Simulation summary

We ran r²SCAN on a free-standing 1.24 nm thick (111) film of TiSi2 (Fddd) (with a the shortest axis and c the longest, 20 atomic layers, both faces Si-terminated and cut 0.28 Å above the next Si layer, with 4.4 Cl atoms/nm² adsorbed in an ordered layer on the top face, 300 K, current along [1-10]) (remark: not checked against measurements; for the clean film: partly reconstructed from the ideal cut) and found that its ballistic conductance normalised by that of the bare film for the same transport direction is 0.913. When a self-supporting film (orientation (112), thickness 0.68 nm) of AsNb (I4_1md) (6-atomic-layer slab with inequivalent surfaces, ordered O overlayer adsorbed on the Nb-terminated top at a coverage of 3.2 atoms nm⁻², current in the [1-10] direction at 300 K) is calculated with r²SCAN (remark: not checked against measurements; magnetic here, unlike the bulk, perhaps spuriously; functionals differ widely on its moments; very sensitive to the Fermi level; for the clean film: gapped, so only thermal carriers conduct and the value is very unsure), the ballistic conductance normalised by that of the bare film for the same transport direction is 1.29. When a self-supporting film (orientation (0001), thickness 1.3 nm) of NTa (P-6m2) (9 atomic planes, Ta termination on each side, ordered F adsorption on the top surface at 6.7 atoms nm⁻², [1-100] transport at 300 K) is calculated with PBEsol + non-self-consistent spin-orbit coupling on rescaled r2SCAN geometries (remark: not checked against measurements; a slightly lower magnetic state may exist; for the clean film: functionals differ widely on its moments), the ballistic conductance normalised by that of the bare film for the same transport direction is 0.577. We ran r²SCAN on a self-supporting film (orientation (101), thickness 1.12 nm) of Al2Cu (I4/mcm) (18 atomic layers thick, terminated on each side by Al 0.34 Å above the next Cu plane before relaxation, ordered top-side N adsorption at 4.3×10¹⁴ atoms/cm², [1-1-1] transport at 300 K) (remark: not checked against measurements; partly reconstructed from the ideal cut; for the clean film: partly reconstructed from the ideal cut) and found that its ballistic conductance normalised by that of the bare film for the same transport direction is 0.781.